First-principles data

When the reaction O-H* + HfCp(NMe2)3 → O-Hf(NMe2)3* + CpH (HfCp(NMe2)3 = (cyclopentadienyl)tris(dimethylamido)hafnium) on OH-covered m-HfO2(-111) (terminal hydroxyls: 2.3 nm⁻², bridging hydroxyls: 2.3 nm⁻²) (1.31 nm² surface unit cell) is calculated with r2SCAN+rVV10 (remark: not checked against measurements; the gaseous product is hardly bound there), the ΔE_r for forming the adsorbed products from the non-interacting reactants is -1.58 eV.